Calculated properties

We ran a mean-field microkinetic model on r2SCAN+rVV10//rev-vdW-DF2 (worse than guessing on published processes) on thermal ALD growth of Mo on the Mo(110) surface by alternating Mo(η6-C6H5Et)2 and N₂H₄ pulses (doses: 10 Pa for 2 s then 100 Pa for 10 s, with 5 s purges, PhEt: ethylbenzene) (remark: this model missed its lab check; the model has no sink for the precursor's carbon, so any that stays limits growth; saturation is unsure, as dense layers rebuild the surface; no growth of Mo, with solid C favoured; that may be false, as this functional puts deposition too far uphill) and found that its net Mo growth per cycle (200 °C) is 0.00 atoms/nm² and its net Mo growth per cycle (300 °C) is 0.00 atoms/nm².